Simulation summary

Rb₂VO₃ [Cmce] by r2SCAN+U => mass density 3.84 g/cm³, E_compound − E_competing phases 53 meV atom⁻¹
Y₃Ge₃Si₂ [Fdd2] by DFT-r2SCAN => mass density 5.37 g/cm³, E_compound − E_competing phases -15 meV atom⁻¹, crystal binding energy relative to isolated atoms 4.94 eV/atom, total DOS at the Fermi energy 0.37 per eV per atom